At the r2SCAN+D3(BJ) level, Pt3ZrTeSe7 in P3m1 (-1.5% uniaxial strain along [11-20]) shows a mean strain normal to the load axis of 0.705 %.
At the HSE06 level, Ir2MoTiY in I-4m2, tetragonal shows an incompressibility of 184 GPa.
At the rev-vdW-DF2 level, Al5NAs2Sb2 in R3m shows a calculated energy band gap of 0.00 eV.
At the PBEsol level, Ni2Ru6Sc3Lu in R3m, rhombohedral shows an atomic volume of 15.4 Å³ per atom.
At the r2SCAN+rVV10 level, B27-titanium monoboride shows a near-Fermi-level density of states (DOS, window half-width ≈ 0.2 eV) of 0.453 states/eV per atom.
At the r2SCAN level, Ga4In3SbAs6 in Cm, monoclinic shows a volumetric mass density of 5.456 g/cm³, a mean NN distance of 2.515 Å, a unit-cell parameter a of 18.34 Å, a b of 4.179 Å, a lattice parameter c of 10.23 Å and a conventional unit cell angle β of 111.9 deg.
At the HSE06+D3(BJ) level, C7H6IN3O4S2 in P1, triclinic shows a calculated E_g^dir of 4.293 eV.
At the GW (G₀W₀@r2SCAN) level, Ag3TeO3F3 in R3, rhombohedral shows a calculated E_g^dir of 1.786 eV.
At the LDA level, orthorhombic beryllium silicon nitride (-1.5% biaxial strain in the (010) plane, other dimensions held) shows a harmonic mean of the directional hole effective masses of 0.774 m0.
According to rVV10, C4H16Cl4FeN2 in P21/c (at 1 GPa) (remark: without LO-TO splitting) has a maximum zone-center phonon frequency (no LO-TO splitting) of 3236 cm⁻¹.
At the HSE06 level, Ti2Ta in Fd-3m, cubic shows a magnetization M of 0.83 μ_B/atom.
According to CAM-B3LYP+SOC, TlLuTe2 in P63/mmc (on the lattice of CsLuTe2) has a calculated E_g^dir of 4.522 eV, a Hill shear modulus of 9.60 GPa, an E_VRH of 24.42 GPa, a single-crystal elastic constant C11 of 44.26 GPa, a single-crystal elastic constant C12 of 11.65 GPa and a single-crystal elastic constant C13 of 3.94 GPa.